molybdenite (molybdenum disulfide) in P63/mmc, gadolinium-for-molybdenum substitution (GdMo) by r2SCAN+rVV10 with HSE06 band edges (remark: not converged with the cell's size; the carriers may be the host's own; this method missed its lab check; 4f levels left out) → (0/-1) CTL above the VBM 0.17 eV, (0/-1) CTL below the CBM 1.31 eV, (-1/-2) CTL above the VBM 0.91 eV, (-1/-2) CTL below the CBM 0.57 eV
ferroelectric orthorhombic zirconia, palladium at an interstitial site (Pd_i) by r2SCAN with HSE06 band edges (remark: a lower state may be missing; less sure for a partly filled d or f shell; an unsure finite-size correction; the host's gap may be too narrow) → (+4/+2) CTL above the VBM 1.29 eV, (+4/+2) CTL below the CBM 4.20 eV
double Se vacancy on adjacent sites of one atomic plane in an isolated puckered GeSe monolayer by r2SCAN+rVV10 with spin–orbit coupling (remark: the same atoms are lower as another defect; such values missed their lab check) → (+1/0) CTL above the VBM 0.00 eV, (+1/0) CTL below the CBM 1.57 eV, (+1/0) charge transition level relative to the vacuum level -4.97 eV, (0/-1) CTL above the VBM 1.23 eV, (0/-1) CTL below the CBM 0.34 eV, (0/-1) charge transition level relative to the vacuum level -3.74 eV
wurtzite AlN in P63mc, Zn on Al's site, in its lowest form at each charge by DD-r2SCAN (remark: not checked against measurements) → (0/-1) CTL above the VBM 1.40 eV, pressure coefficient of ε(0/-1) − EV -1 meV/GPa, linear pressure coefficient of E_CBM − ε(0/-1) 45 meV/GPa [measured: AlN (wurtzite, P63mc): defect level above the valence band 740 meV, or 0.74 eV (film, for Zn, acceptor, photoluminescence)]
beta-silicon nitride in P63/m, bismuth-for-silicon substitution (BiSi), total magnetic moment 1 μB for q = -2 and 0 μB for q = -3 by DD-r2SCAN (remark: it has rearranged away from the named sites) → (-2/-3) CTL above the VBM 5.82 eV, (-2/-3) CTL below the CBM 1.13 eV
B-tantalum pentoxide in C2/c, platinum at an interstitial site (Pt_i) by DD-RSH-CAM (remark: a lower state may be missing; spin-orbit coupling matters here, and is left out; less sure for a partly filled d or f shell; a charge may not be stable; the carriers may be the host's own; this method missed its lab check) → (+5/+4) CTL above the VBM 1.02 eV, (+5/+4) CTL below the CBM 4.63 eV
adatom of H on the S face on free-standing monolayer WSSe (Janus 2H) by rev-vdW-DF2 (remark: the same atoms are lower as another defect; such values missed their lab check) → (+1/0) CTL above the VBM 1.03 eV, (+1/0) CTL below the CBM 0.71 eV, (+1/0) charge transition level relative to the vacuum level -4.61 eV, (0/-1) CTL above the VBM 1.61 eV, (0/-1) CTL below the CBM 0.13 eV, (0/-1) charge transition level relative to the vacuum level -4.03 eV
zinc-blende GaAs in F-43m, interstitial Ru, in its lowest form at each charge by r²SCAN → (+2/+1) CTL above the VBM 0.11 eV, pressure coefficient of ε(+2/+1) − EV 0 meV/GPa, linear pressure coefficient of E_CBM − ε(+2/+1) 110 meV/GPa
rhombohedral ZnInGaO4 (indium gallium zinc oxide) in R3m, scandium-for-indium substitution (ScIn) by DD-RSH-CAM (remark: less sure for a partly filled d or f shell; the carriers may be the host's own; a charge may not be stable; the host's gap may be too wide) → (+2/0) CTL above the VBM 1.12 eV, (+2/0) CTL below the CBM 3.35 eV
W_Hf in free-standing monolayer 1T-HfS2 by r2SCAN+rVV10 (remark: such values missed their lab check) → (0/-1) CTL above the VBM 1.12 eV, (0/-1) CTL below the CBM 0.51 eV, (0/-1) charge transition level relative to the vacuum level -5.59 eV
monoclinic ScAl7N8 in Cm, ruthenium-for-aluminum substitution (RuAl), ordered alloy, Wyckoff position 2a, coordinated by 4 N at an average distance of 1.91 Å by DD-RSH-CAM (remark: less sure for a partly filled d or f shell; the carriers may be the host's own; a charge may not be stable) → (+3/+2) CTL above the VBM 0.43 eV, (+3/+2) CTL below the CBM 5.58 eV
rhombohedral yttrium oxyfluoride in R-3m, arsenic at an interstitial site (As_i) by G0W0 from r2SCAN + r2SCAN relaxation energies (remark: a lower state may be missing; the guest may have taken a host atom's site; the host's gap may be too narrow; not converged with the cell's size; not checked against measurements) → (-1/-3) CTL above the VBM 4.86 eV